Calculated properties

Compound & Space group & Method & Net magnetic moment [μB/atom] \\
\hline
Cd2AsBr & I-42d & r²SCAN+rVV10 & 0.0 \\